{"compound": "one Se atom on free-standing 1H-MoS₂ monolayer containing one O_S substitution in the upper S sublayer", "method": "rev-vdW-DF2 on r²SCAN+rVV10 geometries", "remark": "r2SCAN+rVV10 missed the one such barrier measured; bonds of the sheet break open; new bonds form within the sheet; the atom probably desorbs more easily than it passes; partly strain, at r2SCAN+rVV10's lattice constant", "barrier to pass through the sheet from where it lands, from above [eV]": 6.84, "below-to-above crossing barrier from the landing site [eV]": 6.84}
{"compound": "clean Co(0001) surface", "system": "Si atom (in C5H16NSi2; bonded to N and 3 C) of reacted SiMe3(NHSiMe3) (split into C5H16NSi2 (on Co) and CH3 (on Co)), adsorbed at a surface density of 0.68 × 10¹⁴ per cm²", "method": "r²SCAN+rVV10", "remark": "other products may be lower", "Si–N bond length [Å]": 1.78, "shortest Si–C bond length [Å]": 1.86, "longest Si-C bond distance [Å]": 1.87, "Δz above the uppermost heavy atom of the adsorbate-free surface [Å]": 3.6}
{"compound": "amorphous In-Ga-Zn oxide (In:Ga:Zn = 2:1:2)", "system": "H atom (neighbours Zn at 1.70 Å (which has 4 O), Zn at 1.83 Å (4 O); nearest O at 2.54 and 2.61 Å) at interstitial H (charge -1; as H on metal; nearest metals Zn at 1.7 Å, Zn at 1.8 Å, In at 3.0 Å, Ga at 3.0 Å and In at 3.2 Å)", "method": "r²SCAN", "remark": "such values missed their lab check, which had only other elements; a learned potential made the glass; usually not the lowest form at this charge", "quadrupolar coupling C_Q(²H) [MHz]": 0.057, "η_Q": 0.07}
{"compound": "α-quartz SiO2(0001) with 9.7 geminal silanols per nm²", "system": "ordered monolayer of the aminosilane C10H12F5NSi (O-H* + R-SiMe2(NMe2) → O-SiMe2R* + HNMe2, R = pentafluorophenyl)", "method": "rev-vdW-DF2", "remark": "not checked against measurements; a small difference, which magnifies errors", "differential reaction energy per molecule from 1.95 to 2.44 molecules/nm² (negative = favorable) [eV]": 0.4}